tetragonal BaPt3Si in P4mm
functional: r2SCAN
resistivity times mean free path: 33.8 10⁻¹⁶ Ω m²
resistivity times mean free path, along the best axis: 30.1 10⁻¹⁶ Ω m²
resistivity times mean free path, along the worst axis: 36.0 10⁻¹⁶ Ω m²
spin polarisation of the current, negative for the minority spin: 0.00 %

tetragonal Pd8Te in I4/mmm
functional: r2SCAN
resistivity times mean free path: 10.4 10⁻¹⁶ Ω m²
resistivity times mean free path, along the best axis: 9.4 10⁻¹⁶ Ω m²
resistivity times mean free path, along the worst axis: 10.9 10⁻¹⁶ Ω m²
spin polarisation of the current, negative for the minority spin: 0.00 %

tetragonal Pd2InAl in P4/mmm
functional: r2SCAN
resistivity times mean free path: 9.7 10⁻¹⁶ Ω m²
resistivity times mean free path, along the best axis: 8.9 10⁻¹⁶ Ω m²
resistivity times mean free path, along the worst axis: 12.0 10⁻¹⁶ Ω m²
spin polarisation of the current, negative for the minority spin: 0.00 %

tetragonal Sr7Bi3O2 in I4/mmm
functional: r2SCAN
resistivity times mean free path: 50.8 10⁻¹⁶ Ω m²
resistivity times mean free path, along the best axis: 39.5 10⁻¹⁶ Ω m²
resistivity times mean free path, along the worst axis: 117.4 10⁻¹⁶ Ω m²
spin polarisation of the current, negative for the minority spin: 0.00 %

tetragonal La2Rh2Sn in P4/mbm
functional: r2SCAN
resistivity times mean free path: 18.7 10⁻¹⁶ Ω m²
resistivity times mean free path, along the best axis: 15.7 10⁻¹⁶ Ω m²
resistivity times mean free path, along the worst axis: 20.6 10⁻¹⁶ Ω m²
spin polarisation of the current, negative for the minority spin: 0.00 %

trigonal HgBi2 in P-3m1
functional: r2SCAN+rVV10
resistivity times mean free path: 23.8 10⁻¹⁶ Ω m²
resistivity times mean free path, along the best axis: 20.5 10⁻¹⁶ Ω m²
resistivity times mean free path, along the worst axis: 25.8 10⁻¹⁶ Ω m²
spin polarisation of the current, negative for the minority spin: 0.00 %

hexagonal Ta2BS in P63/mmc
functional: r2SCAN
resistivity times mean free path: 13.1 10⁻¹⁶ Ω m²
resistivity times mean free path, along the best axis: 11.4 10⁻¹⁶ Ω m²
resistivity times mean free path, along the worst axis: 18.4 10⁻¹⁶ Ω m²
spin polarisation of the current, negative for the minority spin: 0.00 %

orthorhombic Cu2SnTe2Se in Imm2
functional: r2SCAN+rVV10
resistivity times mean free path: 101.1 10⁻¹⁶ Ω m²
resistivity times mean free path, along the best axis: 70.6 10⁻¹⁶ Ω m²
resistivity times mean free path, along the worst axis: 167.2 10⁻¹⁶ Ω m²
spin polarisation of the current, negative for the minority spin: 0.00 %

AcNiZn2 in Cmcm
functional: r2SCAN
resistivity times mean free path: 16.4 10⁻¹⁶ Ω m²
resistivity times mean free path, along the best axis: 11.6 10⁻¹⁶ Ω m²
resistivity times mean free path, along the worst axis: 27.6 10⁻¹⁶ Ω m²
spin polarisation of the current, negative for the minority spin: 0.00 %

tetragonal Zr5Si3 in I4/mcm
functional: r2SCAN
resistivity times mean free path: 23.7 10⁻¹⁶ Ω m²
resistivity times mean free path, along the best axis: 13.5 10⁻¹⁶ Ω m²
resistivity times mean free path, along the worst axis: 38.1 10⁻¹⁶ Ω m²
spin polarisation of the current, negative for the minority spin: 0.00 %

orthorhombic TaSe5 in Cmcm
functional: r2SCAN+D4
resistivity times mean free path: 30.9 10⁻¹⁶ Ω m²
resistivity times mean free path, along the best axis: 19.9 10⁻¹⁶ Ω m²
resistivity times mean free path, along the worst axis: 627.2 10⁻¹⁶ Ω m²
spin polarisation of the current, negative for the minority spin: 0.00 %

tetragonal ZrSnTe in P4/nmm
functional: r2SCAN
resistivity times mean free path: 53.6 10⁻¹⁶ Ω m²
resistivity times mean free path, along the best axis: 38.3 10⁻¹⁶ Ω m²
resistivity times mean free path, along the worst axis: 268.2 10⁻¹⁶ Ω m²
spin polarisation of the current, negative for the minority spin: 0.00 %

monoclinic Hf2V2C3 in C2/m
functional: r2SCAN
resistivity times mean free path: 18.5 10⁻¹⁶ Ω m²
resistivity times mean free path, along the best axis: 14.5 10⁻¹⁶ Ω m²
resistivity times mean free path, along the worst axis: 32.0 10⁻¹⁶ Ω m²
spin polarisation of the current, negative for the minority spin: 0.00 %

orthorhombic SmTi4N6 in Cmcm
functional: r2SCAN
resistivity times mean free path: 35.0 10⁻¹⁶ Ω m²
resistivity times mean free path, along the best axis: 16.5 10⁻¹⁶ Ω m²
resistivity times mean free path, along the worst axis: 84.8 10⁻¹⁶ Ω m²
spin polarisation of the current, negative for the minority spin: 0.00 %

orthorhombic La2Al3Sn in Pmm2
functional: r2SCAN
resistivity times mean free path: 24.5 10⁻¹⁶ Ω m²
resistivity times mean free path, along the best axis: 20.7 10⁻¹⁶ Ω m²
resistivity times mean free path, along the worst axis: 31.7 10⁻¹⁶ Ω m²
spin polarisation of the current, negative for the minority spin: 0.00 %

La4Cu3Bi8 in P-42m
functional: r2SCAN
resistivity times mean free path: 22.8 10⁻¹⁶ Ω m²
resistivity times mean free path, along the best axis: 16.6 10⁻¹⁶ Ω m²
resistivity times mean free path, along the worst axis: 89.0 10⁻¹⁶ Ω m²
spin polarisation of the current, negative for the minority spin: 0.00 %

monoclinic CsTlPb in Cm
functional: r2SCAN
resistivity times mean free path: 37.4 10⁻¹⁶ Ω m²
resistivity times mean free path, along the best axis: 13.1 10⁻¹⁶ Ω m²
resistivity times mean free path, along the worst axis: 869.7 10⁻¹⁶ Ω m²
spin polarisation of the current, negative for the minority spin: 0.00 %

hexagonal LaPdSn in P-62m
functional: r2SCAN
resistivity times mean free path: 46.0 10⁻¹⁶ Ω m²
resistivity times mean free path, along the best axis: 25.8 10⁻¹⁶ Ω m²
resistivity times mean free path, along the worst axis: 75.4 10⁻¹⁶ Ω m²
spin polarisation of the current, negative for the minority spin: 0.00 %

AlTi3N2 MAX phase
functional: r2SCAN
resistivity times mean free path: 19.0 10⁻¹⁶ Ω m²
resistivity times mean free path, along the best axis: 15.9 10⁻¹⁶ Ω m²
resistivity times mean free path, along the worst axis: 31.4 10⁻¹⁶ Ω m²
spin polarisation of the current, negative for the minority spin: 0.00 %

Ho2Ir2Si in C2/c
functional: r2SCAN
resistivity times mean free path: 20.2 10⁻¹⁶ Ω m²
resistivity times mean free path, along the best axis: 14.0 10⁻¹⁶ Ω m²
resistivity times mean free path, along the worst axis: 27.4 10⁻¹⁶ Ω m²
spin polarisation of the current, negative for the minority spin: 0.00 %

orthorhombic MgTi3N4 in Cmmm
functional: r2SCAN
resistivity times mean free path: 11.1 10⁻¹⁶ Ω m²
resistivity times mean free path, along the best axis: 10.9 10⁻¹⁶ Ω m²
resistivity times mean free path, along the worst axis: 11.4 10⁻¹⁶ Ω m²
spin polarisation of the current, negative for the minority spin: 0.00 %

LiPdTl4 in I4/mcm
functional: r2SCAN
resistivity times mean free path: 16.7 10⁻¹⁶ Ω m²
resistivity times mean free path, along the best axis: 16.4 10⁻¹⁶ Ω m²
resistivity times mean free path, along the worst axis: 17.4 10⁻¹⁶ Ω m²
spin polarisation of the current, negative for the minority spin: 0.00 %

trigonal TaCo3Ga2 in P-3m1
functional: r2SCAN
resistivity times mean free path: 40.5 10⁻¹⁶ Ω m²
resistivity times mean free path, along the best axis: 39.7 10⁻¹⁶ Ω m²
resistivity times mean free path, along the worst axis: 40.9 10⁻¹⁶ Ω m²
spin polarisation of the current, negative for the minority spin: 88 %

hexagonal Zr5BSb3 in P63/mcm
functional: r2SCAN
resistivity times mean free path: 33.7 10⁻¹⁶ Ω m²
resistivity times mean free path, along the best axis: 25.4 10⁻¹⁶ Ω m²
resistivity times mean free path, along the worst axis: 40.3 10⁻¹⁶ Ω m²
spin polarisation of the current, negative for the minority spin: 0.00 %

Ta2GaC MAX phase in P63/mmc
functional: r2SCAN
resistivity times mean free path: 13.0 10⁻¹⁶ Ω m²
resistivity times mean free path, along the best axis: 9.9 10⁻¹⁶ Ω m²
resistivity times mean free path, along the worst axis: 34.1 10⁻¹⁶ Ω m²
spin polarisation of the current, negative for the minority spin: 0.00 %

tetragonal Sr3Rh2O7 in I4/mmm
functional: r2SCAN
resistivity times mean free path: 20.1 10⁻¹⁶ Ω m²
resistivity times mean free path, along the best axis: 13.5 10⁻¹⁶ Ω m²
spin polarisation of the current, negative for the minority spin: -58 %

monoclinic Sc5AsSe5 in C2/m
functional: r2SCAN+rVV10
resistivity times mean free path: 23.6 10⁻¹⁶ Ω m²
resistivity times mean free path, along the best axis: 20.6 10⁻¹⁶ Ω m²
resistivity times mean free path, along the worst axis: 29.8 10⁻¹⁶ Ω m²
spin polarisation of the current, negative for the minority spin: 0.00 %

monoclinic ZrFe3Si2 in C2/m
functional: r2SCAN
resistivity times mean free path: 36.4 10⁻¹⁶ Ω m²
resistivity times mean free path, along the best axis: 23.0 10⁻¹⁶ Ω m²
resistivity times mean free path, along the worst axis: 67.3 10⁻¹⁶ Ω m²
spin polarisation of the current, negative for the minority spin: 0.00 %

orthorhombic DyNi2Ga in Pnma
functional: r2SCAN
resistivity times mean free path: 17.8 10⁻¹⁶ Ω m²
resistivity times mean free path, along the best axis: 12.2 10⁻¹⁶ Ω m²
resistivity times mean free path, along the worst axis: 23.2 10⁻¹⁶ Ω m²
spin polarisation of the current, negative for the minority spin: 0.00 %

NiAs-type TiSb in P63/mmc
functional: r2SCAN
resistivity times mean free path: 18.0 10⁻¹⁶ Ω m²
resistivity times mean free path, along the best axis: 10.2 10⁻¹⁶ Ω m²
resistivity times mean free path, along the worst axis: 29.0 10⁻¹⁶ Ω m²
spin polarisation of the current, negative for the minority spin: 0.00 %

hexagonal InZr3N2 in P63/mmc
functional: r2SCAN
resistivity times mean free path: 22.1 10⁻¹⁶ Ω m²
resistivity times mean free path, along the best axis: 21.1 10⁻¹⁶ Ω m²
resistivity times mean free path, along the worst axis: 24.6 10⁻¹⁶ Ω m²
spin polarisation of the current, negative for the minority spin: 0.00 %

orthorhombic Rh2SnSb in Pmc21
functional: r2SCAN+rVV10
resistivity times mean free path: 29.3 10⁻¹⁶ Ω m²
resistivity times mean free path, along the best axis: 16.5 10⁻¹⁶ Ω m²
resistivity times mean free path, along the worst axis: 54.9 10⁻¹⁶ Ω m²
spin polarisation of the current, negative for the minority spin: 0.00 %